First-principles data

Task: estimate the HSE06 result for ordered Sn0.5Ge0.5Se0.5Te0.5(010) [R3m] (4.2 Å slab).
Answer: electron affinity (EA) 3.7 eV

Task: estimate the HSEsol result for the neutral carbon interstitial in MgLa2Au3Ga4 [P-4m2] (30 atoms per supercell).
Answer: density of states within about 0.4 eV of the Fermi energy 0.349 states/eV per atom

Task: estimate the r2SCAN result for Y21Se12Cl2 [P-1] (middle one of the dopant pairs).
Answer: closest separation of the Cl atom pair 5.563 angstrom

Q: What does r2SCAN-L give for LaRhP [P6_3/mmc]?
A: The density of states within about 0.4 eV of the Fermi energy is 0.796 states/eV per atom.

Task: estimate the EV93 result for Al8C3N4 [R-3m].
Answer: density of states within about 0.4 eV of the Fermi energy 0.091 states/eV per atom

Q: What does AM05 give for a neutral gallium-site vacancy (site 2 of 3) in Ga3Al2N2P3 [Cm] (30-atom host supercell, chemical potentials taken from the elemental phases) (remark: doubtful: it includes the strain energy of another functional's geometry)?
A: The E_form is 4.2 eV.

Task: estimate the MS-PBEl result for a (010) slab of SrLa5Ag6 (≈8-Å-thick layer, film plane {110} in the underlying cubic frame).
Answer: computed energy band gap 0.0 eV

Q: What does WC give for LaPd2Al4Si [P4/nmm]?
A: The density of states within about 0.4 eV of the Fermi energy is 0.360 states/eV per atom.